Simulation summary

* amorphous Ge38As29Se33: r²SCAN+rVV10 (remark: a learned potential made the glass) mean Born charge of As -0.32 e, mean Born charge of Ge 1.79 e, mean Born charge of Se -1.82 e
* amorphous As27Te29S27Se17: r²SCAN+rVV10 (remark: a learned potential made the glass) mean Born charge of As 2.00 e, mean Born charge of S -1.64 e, mean Born charge of Se -1.22 e, mean Born charge of Te 0.35 e
* amorphous Hf-Si-O-N (cation ratio Hf:Si = 92:8, N/(N+O) = 0.16): r²SCAN+rVV10 (remark: a learned potential made the glass) mean Born charge of Hf 4.94 e, mean Born charge of N -3.09 e, mean Born charge of O -2.52 e, mean Born charge of Si 3.58 e
* amorphous Si-Zr-O-N (cation ratio Si:Zr = 84:16, N/(N+O) = 0.29): r²SCAN+rVV10 (remark: a learned potential made the glass) mean Born charge of N -2.21 e, mean Born charge of O -1.88 e, mean Born charge of Si 3.27 e, mean Born charge of Zr 4.42 e
* amorphous SiBZnAlOx (Si:B:Zn:Al = 50:22:18:10): r²SCAN+rVV10 (remark: a learned potential made the glass; the cells have voids) mean Born charge of Al 2.71 e, mean Born charge of B 2.22 e, mean Born charge of O -1.63 e, mean Born charge of Si 3.18 e, mean Born charge of Zn 1.97 e
* amorphous Al78Hf22 oxide: r²SCAN+rVV10 (remark: a learned potential made the glass) mean Born charge of Al 2.85 e, mean Born charge of Hf 4.54 e, mean Born charge of O -2.01 e
* amorphous Si-Al-O-N (cation ratio Si:Al = 87:13, N/(N+O) = 0.76): r²SCAN+rVV10 (remark: a learned potential made the glass) mean Born charge of Al 2.75 e, mean Born charge of N -2.37 e, mean Born charge of O -2.00 e, mean Born charge of Si 3.27 e
* amorphous InHfZrOx (In:Hf:Zr = 50:26:24): r²SCAN+rVV10 (remark: a learned potential made the glass) mean Born charge of Hf 4.98 e, mean Born charge of In 3.37 e, mean Born charge of O -2.39 e, mean Born charge of Zr 5.01 e
* amorphous Zn-Sn-In-O (cation ratio Zn:Sn:In = 58:26:16): r²SCAN+rVV10 (remark: a learned potential made the glass) mean Born charge of In 3.23 e, mean Born charge of O -2.08 e, mean Born charge of Sn 3.90 e, mean Born charge of Zn 2.16 e
* amorphous Al-Si-O-N (cation ratio Al:Si = 68:32, N/(N+O) = 0.31): r²SCAN+rVV10 (remark: a learned potential made the glass) mean Born charge of Al 2.78 e, mean Born charge of N -2.23 e, mean Born charge of O -1.91 e, mean Born charge of Si 3.15 e
* amorphous Si28Ge19Se40S13: r²SCAN+rVV10 (remark: a learned potential made the glass) mean Born charge of Ge 1.25 e, mean Born charge of S -1.61 e, mean Born charge of Se -1.40 e, mean Born charge of Si 1.90 e
* amorphous Si–N–O (47 at.% Si, 43 at.% N and 10 at.% O, ρ = 2.877 g/cm³): r²SCAN+rVV10 (remark: a learned potential made the glass) mean Born charge of N -2.60 e, mean Born charge of O -2.19 e, mean Born charge of Si 2.84 e
* amorphous Ge25Ga19Se46Te10: r²SCAN+rVV10 (remark: a learned potential made the glass) mean Born charge of Ga 2.62 e, mean Born charge of Ge 2.23 e, mean Born charge of Se -1.96 e, mean Born charge of Te -1.61 e
* amorphous Al-Hf-Si-La-O-N (cation ratio Al:Hf:Si:La = 70:13:9:8, N/(N+O) = 0.07): r²SCAN+rVV10 (remark: a learned potential made the glass) mean Born charge of Al 2.77 e, mean Born charge of Hf 4.51 e, mean Born charge of La 4.00 e, mean Born charge of N -2.26 e, mean Born charge of O -2.00 e, mean Born charge of Si 3.16 e
* amorphous Si91La9 oxide: r²SCAN+rVV10 (remark: a learned potential made the glass; the cells have voids) mean Born charge of La 3.70 e, mean Born charge of O -1.68 e, mean Born charge of Si 3.27 e
* amorphous zirconium silicon oxide (Zr0.67Si0.33O2): r²SCAN+rVV10 (remark: a learned potential made the glass) mean Born charge of O -2.25 e, mean Born charge of Si 3.55 e, mean Born charge of Zr 4.96 e
* amorphous SiPKOx (Si:P:K = 67:28:5): r²SCAN+rVV10 (remark: a learned potential made the glass; the cells have voids) mean Born charge of K 1.23 e, mean Born charge of O -1.55 e, mean Born charge of P 3.38 e, mean Born charge of Si 3.27 e
* amorphous Hf-La-O-N (cation ratio Hf:La = 62:38, N/(N+O) = 0.47): r²SCAN+rVV10 (remark: a learned potential made the glass) mean Born charge of Hf 4.46 e, mean Born charge of La 4.23 e, mean Born charge of N -3.28 e, mean Born charge of O -2.73 e
* amorphous hafnium zirconium titanium oxide (Hf0.53Zr0.34Ti0.13O2): r²SCAN+rVV10 (remark: a learned potential made the glass) mean Born charge of Hf 5.10 e, mean Born charge of O -2.53 e, mean Born charge of Ti 4.76 e, mean Born charge of Zr 5.17 e
* amorphous GeSe (atomic ratio Ge:Se = 40:60): r²SCAN+rVV10 (remark: a learned potential made the glass) mean Born charge of Ge 2.32 e, mean Born charge of Se -1.54 e
* amorphous Ti50Al30Hf20 oxide: r²SCAN+rVV10 (remark: a learned potential made the glass) mean Born charge of Al 3.19 e, mean Born charge of Hf 5.16 e, mean Born charge of O -2.38 e, mean Born charge of Ti 4.87 e
* amorphous SnWAlOx (Sn:W:Al = 64:20:16): r²SCAN+rVV10 (remark: a learned potential made the glass) mean Born charge of Al 3.17 e, mean Born charge of O -1.99 e, mean Born charge of Sn 4.21 e, mean Born charge of W 5.31 e
* amorphous AlMgSiBOx (Al:Mg:Si:B = 54:24:17:5): r²SCAN+rVV10 (remark: a learned potential made the glass) mean Born charge of Al 2.70 e, mean Born charge of B 2.08 e, mean Born charge of Mg 2.04 e, mean Born charge of O -1.75 e, mean Born charge of Si 3.08 e
* amorphous InGaZnAlOx (In:Ga:Zn:Al = 50:35:9:6): r²SCAN+rVV10 (remark: a learned potential made the glass) mean Born charge of Al 2.71 e, mean Born charge of Ga 2.91 e, mean Born charge of In 3.21 e, mean Born charge of O -2.05 e, mean Born charge of Zn 2.17 e
* amorphous SiC (ρ = 2.539 g/cm³): r²SCAN+rVV10 (remark: a learned potential made the glass; the glass is under strong stress) mean Born charge of C -2.66 e, mean Born charge of Si 2.66 e
* amorphous aluminum hafnium oxide (Hf/(Al+Hf) = 0.05): r²SCAN+rVV10 (remark: a learned potential made the glass) mean Born charge of Al 2.79 e, mean Born charge of Hf 4.38 e, mean Born charge of O -1.88 e
* amorphous B0.4C0.24N0.36:H (50 at.% H, ρ = 2.376 g/cm³): r²SCAN+rVV10 (remark: a learned potential made the glass; the glass is under strong stress) mean Born charge of B 1.55 e, mean Born charge of C -0.48 e, mean Born charge of H 0.11 e, mean Born charge of N -1.70 e
* amorphous La73Y18Al9 oxide: r²SCAN+rVV10 (remark: a learned potential made the glass) mean Born charge of Al 2.60 e, mean Born charge of La 4.04 e, mean Born charge of O -2.56 e, mean Born charge of Y 3.71 e
* amorphous Al-Y-Sr-O-N (cation ratio Al:Y:Sr = 54:32:14, N/(N+O) = 0.12): r²SCAN+rVV10 (remark: a learned potential made the glass) mean Born charge of Al 2.56 e, mean Born charge of N -2.38 e, mean Born charge of O -2.11 e, mean Born charge of Sr 2.50 e, mean Born charge of Y 3.58 e
* amorphous silicon calcium oxide (Ca/(Si+Ca) = 0.2): r²SCAN+rVV10 (remark: a learned potential made the glass) mean Born charge of Ca 2.31 e, mean Born charge of O -1.65 e, mean Born charge of Si 3.14 e
* amorphous As–Sb–Se (20 at.% As, 34 at.% Sb and 46 at.% Se): r²SCAN+rVV10 (remark: a learned potential made the glass) mean Born charge of As 0.20 e, mean Born charge of Sb 2.74 e, mean Born charge of Se -2.11 e
* amorphous hafnium tantalum oxide (Ta/(Hf+Ta) = 0.17): r²SCAN+rVV10 (remark: a learned potential made the glass) mean Born charge of Hf 5.08 e, mean Born charge of O -2.49 e, mean Born charge of Ta 5.90 e